Simulation summary

V_S⁰ (site 2 of 4) in TaSn3S8 in P2/m (supercell of 24 atoms) was studied in r²SCAN+rVV10, where its DOS within ~0.4 eV of EF equals 0.178 states/eV per atom.
Ti3W5 in C2/m was studied in optB86b-vdW, where its DOS within ~0.4 eV of EF equals 0.982 states/eV per atom.
Within HSEsol, Sc_Ge in A15 triniobium germanide (12.5% Sc doping) is found to have a DOS within ~0.4 eV of EF of 0.750 states/eV per atom.
Within HSE06, Na substituting for Ti in Ti2C in I41/amd (1 in 16) is found to have a DOS within ~0.4 eV of EF of 0.407 states/eV per atom.
Within r²SCAN+SOC, In_La⁰ (next to 3 Ge and 4 In) in La2InGe in Amm2 (supercell of 28 atoms) is found to have a DOS within ~0.4 eV of EF of 0.730 states/eV per atom.
Si_Al (13-fold site) in Ti6Pt7Al16 in Fm-3m (1 in every 16 substituted) was studied in HISS, where its DOS within ~0.4 eV of EF equals 0.202 states/eV per atom.
Nb3Rh7 in P-1 was studied in LDA, where its DOS within ~0.4 eV of EF equals 0.693 states/eV per atom.
Cr3Ni3C2N2 in Cm was studied in LDA, where its DOS within ~0.4 eV of EF equals 0.786 states/eV per atom and its largest single-site spin moment (m_max) equals 0.000 μ_B.
Within r²SCAN+rVV10, V_Ni⁰ (12-fold site) in BaNi3Ge2 in P63/mmc (supercell of 36 atoms) is found to have a DOS within ~0.4 eV of EF of 0.575 states/eV per atom.
Zr_Nb (site 2 of 2) in Ta2Nb2TiC5 in R3m (1 in every 8 substituted) was studied in SG4, where its DOS within ~0.4 eV of EF equals 0.324 states/eV per atom.
Within HSE06, Nb12Se3S in Fm-3 is found to have a DOS within ~0.4 eV of EF of 0.453 states/eV per atom.
Ca2MnPd3As4 in P-4m2 was studied in r²SCAN, where its DOS within ~0.4 eV of EF equals 0.353 states/eV per atom, its spin polarisation in the vicinity of the Fermi level equals 1.76 % and its largest single-site spin moment (m_max) equals 4.038 μ_B.
Within WC, a neutral vanadium-on-Ru antisite defect in V2MoRu in P4/mmm (supercell of 32 atoms) is found to have a DOS within ~0.4 eV of EF of 0.645 states/eV per atom.
Ga_Sn in La3Pd2NiSn3 in P31m (1 in every 9 substituted) was studied in HSE06, where its DOS within ~0.4 eV of EF equals 0.274 states/eV per atom.
V_Nb⁰ (9-fold site) in Nb3Te2 in I4/mmm (supercell of 25 atoms) was studied in rev-vdW-DF2, where its DOS within ~0.4 eV of EF equals 0.639 states/eV per atom.
Within r²SCAN, Ba5Ga5Sn in P-6m2 is found to have a DOS within ~0.4 eV of EF of 0.360 states/eV per atom.
Within HSE06, Ca2Pd9Bi in P4/mmm is found to have a DOS within ~0.4 eV of EF of 0.357 states/eV per atom.
A 2D sheet of TaNbAgS4 was studied in TM, where its DOS within ~0.4 eV of EF equals 0.416 states/eV per atom.
Mo_Al (site 2 of 2) in D022 titanium trialuminide (1 in every 27 substituted) was studied in optPBE-vdW, where its DOS within ~0.4 eV of EF equals 0.510 states/eV per atom.
Within r²SCAN, ScZrIn in P63/mmc is found to have a DOS within ~0.4 eV of EF of 1.137 states/eV per atom.
Ni_Cu in TiCoCuAl in F-43m (1 in every 8 substituted) was studied in HSE06, where its DOS within ~0.4 eV of EF equals 0.527 states/eV per atom.
Within HSE06, Sb_Au in L12-ordered Au3Cu (1 in every 24 substituted) (remark: doubtful) is found to have a DOS within ~0.4 eV of EF of 0.261 states/eV per atom.
V_N⁰ (next to 6 Mo) in Ti2Mo6CN3 in C2 (supercell of 36 atoms) was studied in LDA, where its DOS within ~0.4 eV of EF equals 0.529 states/eV per atom.
Sn_V in TiV2Pt9 in P4/mmm (1 in every 8 substituted) was studied in r²SCAN, where its DOS within ~0.4 eV of EF equals 0.677 states/eV per atom, its spin polarisation in the vicinity of the Fermi level equals 47.86 %, its M_tot per cell equals 10.51 μ_B and its largest single-site spin moment (m_max) equals 1.896 μ_B.
V5RuGa2 in P-4m2 was studied in HSE06, where its DOS within ~0.4 eV of EF equals 0.690 states/eV per atom.
Within r²SCAN, Zr_W in C14 Be2W in P63/mmc (1 in every 12 substituted) is found to have a DOS within ~0.4 eV of EF of 0.273 states/eV per atom.
Within HSE06, Si_W⁰ in WMoSiGe3 in Amm2 (supercell of 36 atoms) is found to have a DOS within ~0.4 eV of EF of 0.235 states/eV per atom.
Within PBEsol, Si_Ge in Heusler FeCo2Ge in Fm-3m (1 in every 8 substituted) is found to have a DOS within ~0.4 eV of EF of 1.120 states/eV per atom, a spin polarisation in the vicinity of the Fermi level of -66.29 %, a M_tot per cell of 43.37 μ_B and a largest single-site spin moment (m_max) of 2.801 μ_B.
Within HSE06, Sr2MgAg in Fm-3m is found to have a DOS within ~0.4 eV of EF of 0.723 states/eV per atom.
B_C in chromium gallium carbide MAX phase in P63/mmc (12.5% B doping) was studied in PBEsol, where its DOS within ~0.4 eV of EF equals 0.879 states/eV per atom.
Ti_Ta (site 2 of 2) in ZrTa4C5 in I4/mmm (1 in every 20 substituted) was studied in r²SCAN+SOC, where its DOS within ~0.4 eV of EF equals 0.287 states/eV per atom.
V_Co⁰ (site 1 of 4) in Hf2Co12P7 in P-6 (supercell of 42 atoms) was studied in PBEsol, where its DOS within ~0.4 eV of EF equals 0.736 states/eV per atom, its spin polarisation in the vicinity of the Fermi level equals -10.85 %, its M_tot per cell equals 6.977 μ_B and its largest single-site spin moment (m_max) equals 0.682 μ_B.